Calculated properties

Q: What does rev-vdW-DF2 give for solid Mo(C4H6)3 (C4H6 has SMILES C=CC=C) (ordered representation of a disordered molecular crystal, in space group P63/m, primitive cell containing 2 formula units)?
A: The average Mo–C bond length is 2.309 Å, the shortest intermolecular C···H distance is 2.73 Å, the closest intermolecular H···H contact is 2.28 Å and the closest intermolecular C···C contact is 3.64 Å.

Q: What does rev-vdW-DF2 give for solid Mo(C11H11)(allyl)(CO)2 (C11H11 has SMILES Cc1ccc(C)[c-]2cccc12) (molecular crystal in the P21/c structure, primitive cell of 4 formula units)?
A: The average Mo–C bond length is 2.265 Å, the shortest intermolecular C···H distance is 2.51 Å, the shortest intermolecular O···H distance is 2.31 Å and the closest intermolecular C···C contact is 3.36 Å.